{"compound": "bcc Mo Σ23 asymmetric GB (40.5°, (5 -14 3)/(-5 -13 6)) with an interstitial O atom", "system": "site ranked 45 of 86 from the most stable by a learned potential, 0.66 solute atoms per nm²", "method": "RPBE", "remark": "not checked against measurements", "energy of segregation from the most favorable bulk Mo site (negative for exothermic segregation) [eV]": -1.65}